Simulation summary

Calculations on Mn$_2$Ga$_2$S$_5$ in P$\bar{3}$m1, No. 164 (opposite spins on successive (11$\bar{2}$0) layers) with rev-vdW-DF2 yield a total magnetic moment per atom of 0.0 Bohr magnetons per atom. With r2SCAN+D3(BJ), we obtain for MnO$_4$ in P2/m, No. 10 (opposite spins on successive (001) layers) a total magnetic moment per atom of 0.0 Bohr magnetons per atom. Calculations on barium chromate(V) in R$\bar{3}$m, No. 166 ((10$\bar{1}$0) in-plane biaxial strain of +1.5%) with GGA-PBEsol yield a total magnetic moment per atom of 0.2 Bohr magnetons per atom. With GGA-PBEsol, we obtain for Fe$_2$BiSbO$_8$ in Immm, No. 71 a total magnetic moment per atom of 0.0 Bohr magnetons per atom. With DFT-LDA, we obtain for L12 Fe$_3$Ga in Pm$\bar{3}$m, No. 221 a total magnetic moment per atom of 1.6 Bohr magnetons per atom. Calculations on FeMnCo2Ni8 in P-31m with r2SCAN meta-GGA yield a total magnetic moment per atom of 1.3 Bohr magnetons per atom. Calculations on CrRuIrGa in R3m, No. 160 ([1$\bar{1}$00] axis strained uniaxially by -2%) with r2SCAN meta-GGA yield a total magnetic moment per atom of 0.0 Bohr magnetons per atom. Calculations on HfFeNi$_6$ in P4/mmm, No. 123 ([001] axis strained uniaxially by +2%) with r2SCAN meta-GGA yield a total magnetic moment per atom of 0.7 Bohr magnetons per atom. With r2SCAN meta-GGA, we obtain for FePd$_4$Ni$_4$ in C2/m, No. 12 ((100) in-plane biaxial strain of +1%) a total magnetic moment per atom of 0.9 Bohr magnetons per atom. Calculations on Co$_3$Ni$_2$ in P4/mmm, No. 123 with r2SCAN+rVV10 yield a total magnetic moment per atom of 1.4 Bohr magnetons per atom. When Co0.6Ni0.4 (alloy, Fm-3m) is measured, the saturation moment per atom is 1.33 μB. With GGA-PBEsol, we obtain for Ni$_4$Rh in I4/m, No. 87 a total magnetic moment per atom of 0.7 Bohr magnetons per atom. Calculations on α-TeVO$_4$ in P2$_1$/c, No. 14 ((100) in-plane biaxial strain of +0.5%) with HSEsol yield a total magnetic moment per atom of 0.2 Bohr magnetons per atom. With HSEsol, we obtain for Mn$_3$Al$_2$Ge in Cmmm, No. 65 a total magnetic moment per atom of 1.6 Bohr magnetons per atom. With r2SCAN+rVV10, we obtain for VMo$_2$PtS$_8$ in P2/m, No. 10 (same cell size and shape as VMo$_2$PtSe$_8$) a total magnetic moment per atom of 0.1 Bohr magnetons per atom. Calculations on HfMnCoPt in Pmmm (-1% biaxial strain in the (001) plane) with r2SCAN meta-GGA yield a total magnetic moment per atom of 1.0 Bohr magnetons per atom. Calculations on Ag$_2$MnSiSe$_4$ in I$\bar{4}$, No. 82 with PBEsol+SOC yield a total magnetic moment per atom of 0.0 Bohr magnetons per atom. With PBEsol+SOC, we obtain for Fe3Al in Fm-3m a total magnetic moment per atom of 1.4 Bohr magnetons per atom. Experiment gives it a saturation moment per atom of 1.3 μB. Calculations on Tl$_4$MnSnF$_{12}$ in R$\bar{3}$m, No. 166 (under 2 GPa pressure) with HSE06 hybrid DFT yield a total magnetic moment per atom of 0.2 Bohr magnetons per atom. Calculations on FeTi$_2$Ga$_2$ in P4/mbm, No. 127 with r2SCAN meta-GGA yield a total magnetic moment per atom of 0.2 Bohr magnetons per atom. Calculations on HfFeIr$_6$ in Fm$\bar{3}$m, No. 225 (same cell size and shape as HfTaIr$_6$) with r2SCAN meta-GGA yield a total magnetic moment per atom of 0.5 Bohr magnetons per atom. With GGA-PBEsol, we obtain for Sc2V2O7 in C2/m (spins alternating (110) planes) a total magnetic moment per atom of 0.0 Bohr magnetons per atom. Calculations on Mn3B4 in Immm (at 4 GPa) with v2-sregTM yield a total magnetic moment per atom of 0.9 Bohr magnetons per atom. Calculations on PuO in R$\bar{3}$m, No. 166 ([1$\bar{1}$00] axis strained uniaxially by +2.4%) with r2SCAN meta-GGA yield a total magnetic moment per atom of 0.0 Bohr magnetons per atom. Calculations on Co$_2$Pt$_2$Ni$_3$ in C2/m, No. 12 (uniaxial [010] strain of +2.4%, laterally clamped) with GGA-PBEsol yield a total magnetic moment per atom of 0.9 Bohr magnetons per atom. With GGA-PBEsol, we obtain for Cr$_4$IrRhSi$_2$ in P$\bar{4}$m2, No. 115 (remark: doubtful) a total magnetic moment per atom of 0.3 Bohr magnetons per atom. Calculations on V2Fe3Ni3 in Pmmm with r2SCAN meta-GGA (remark: doubtful) yield a total magnetic moment per atom of 0.5 Bohr magnetons per atom. With GGA-PBEsol, we obtain for Ta4Co in I4/m (remark: doubtful: it relaxed to a cell whose proportions differ from the given one's by over 8%) a total magnetic moment per atom of 0.0 Bohr magnetons per atom. With GGA-PBEsol, we obtain for FeCoMnNi in P2/m, No. 10 (remark: not the ground state) a total magnetic moment per atom of 1.0 Bohr magnetons per atom. Experimentally, FeCoMnNi (fcc, Fm-3m) has a saturation moment per atom of 0.19 μB (as-cast, not at 0 K). Calculations on Ag$_2$AlFeCl$_6$I$_2$ in P1, No. 1 (in the ferromagnetic phase) with r2SCAN meta-GGA yield a total magnetic moment per atom of 0.4 Bohr magnetons per atom. Calculations on nickel tantalate in Cmmm, No. 65 with PBEsol+SOC (remark: not the ground state) yield a total magnetic moment per atom of 0.2 Bohr magnetons per atom. With GGA-PBEsol, we obtain for Pb$_2$CoTeO$_6$ in R$\bar{3}$, No. 148 a total magnetic moment per atom of 0.3 Bohr magnetons per atom. Calculations on MnIrCoGe in F-43m with TPSS yield a total magnetic moment per atom of 1.2 Bohr magnetons per atom.